## β-trisilicon tetranitride, scandium incorporated on the silicon sublattice, q = -1, w/o free-carrier scattering, directional avg.
r²SCAN + T-matrix and Boltzmann transport results
remark: this method missed its lab check on dopants that give free carriers; the defect's scattering is probably a little low; this method makes the pure crystal's conductivity far too high; a defect's relative effect may be much too large
defect concentration nd that lowers κL by 10% at 300 K: 3.5e+18 cm⁻³
defect concentration nd that lowers κL by 50% at 300 K: 5.3e+19 cm⁻³

## 4H-carborundum, aluminum incorporated on the silicon sublattice, 4H polytype, Si(h) site, q = -1, no phonon-carrier scattering, directionally averaged
r²SCAN + T-matrix and Boltzmann transport results
remark: this method missed its lab check on dopants that give free carriers; the defect's scattering is probably a little low
defect concentration nd that lowers κL by 10% at 300 K: 1e+20 cm⁻³

## zinc monoxide, indium incorporated on the zinc sublattice, q = +1, w/o free-carrier scattering, directional avg.
PBEsol (partly with r²SCAN force constants) + T-matrix and Boltzmann transport results
remark: the same calculation in r2SCAN missed its lab check on dopants that give free carriers; the defect's scattering is probably a little low
defect concentration nd that lowers κL by 10% at 300 K: 3e+19 cm⁻³
defect concentration nd that lowers κL by 50% at 300 K: 5.5e+20 cm⁻³

## zinc-blende boron monophosphide, aluminum incorporated on the boron sublattice, neutral charge state
PBEsol (partly with r²SCAN force constants) + T-matrix and Boltzmann transport results
remark: the same calculation in r2SCAN missed its lab check
defect concentration nd that lowers κL by 10% at 300 K: 2.9e+18 cm⁻³
defect concentration nd that lowers κL by 50% at 300 K: 7e+19 cm⁻³

## wurtzite GaN [P63mc], interstitial H, charge +1, no free-carrier scattering, averaged over directions
r²SCAN + T-matrix and Boltzmann transport results
remark: this method missed its lab check on dopants that give free carriers; the defect's scattering is probably a little low; rough, as an atom is too loosely held to be harmonic
defect concentration nd that lowers κL by 10% at 300 K: 3.1e+18 cm⁻³
defect concentration nd that lowers κL by 50% at 300 K: 6.1e+19 cm⁻³

## gallium monoarsenide, sulfur incorporated on the arsenic sublattice, defect charge +1, carrier-phonon scattering not included
HSE06 (partly with r²SCAN force constants) + T-matrix and Boltzmann transport results
remark: the same calculation in r2SCAN missed its lab check on dopants that give free carriers; the defect's scattering is probably a little low
defect concentration nd that lowers κL by 10% at 300 K: 5.8e+19 cm⁻³
defect concentration nd that lowers κL by 50% at 300 K: 8.8e+20 cm⁻³

## α-aluminium oxide [No. 167], arsenic incorporated on the oxygen sublattice, q = -1, w/o free-carrier scattering, directional avg.
PBEsol (partly with r²SCAN force constants) + T-matrix and Boltzmann transport results
remark: the same calculation in r2SCAN missed its lab check on dopants that give free carriers; the defect's scattering is probably a little low
defect concentration nd that lowers κL by 10% at 300 K: 1.5e+19 cm⁻³
defect concentration nd that lowers κL by 50% at 300 K: 2.3e+20 cm⁻³

## aluminium antimonide, tin incorporated on the aluminum sublattice, defect charge +1, carrier-phonon scattering not included
r²SCAN + T-matrix and Boltzmann transport results
remark: this method missed its lab check on dopants that give free carriers; the defect's scattering is probably a little low
defect concentration nd that lowers κL by 10% at 300 K: 6.7e+18 cm⁻³
defect concentration nd that lowers κL by 50% at 300 K: 9.7e+19 cm⁻³